Calculated properties

compound  symmetry  theory  zz component of the Ba electric-field-gradient tensor in its principal axis system [×10²¹ V/m²]  asymmetry parameter η of the Ba EFG tensor  abs(C_Q) for Ba [MHz]  highest-frequency Ba NQR line [MHz]  zz component of the O electric-field-gradient tensor in its principal axis system [×10²¹ V/m²]  asymmetry parameter η of the O EFG tensor
BaPt2O4  I41/a  r2SCAN meta-GGA  6.23  0.00  35.6  17.8  8.33  0.27